Y5Au2 (C2/c), (20-1) surface / r2SCAN / surface formation energy: 1.15 J/m2
Pd5La (No. 191), (20-21) surface / r2SCAN / surface formation energy: 1.43 J/m2
Hg3PtCs (No. 221), (100) surface / r2SCAN / surface formation energy: 0.45 J/m2
YAlSe3 (Pm), (101) surface / r2SCAN / surface formation energy: 0.39 J/m2
Mn6Fe2Co (Amm2), (120) surface / r2SCAN / surface formation energy: 2.14 J/m2
BeAg2GeS4 (No. 82), (103) surface / r2SCAN / surface formation energy: 0.55 J/m2
Fe5Ge2B (I4/mcm), (411) surface / r2SCAN / surface formation energy: 1.43 J/m2
Zn2PI (No. 122), (211) surface / r2SCAN / surface formation energy: 0.51 J/m2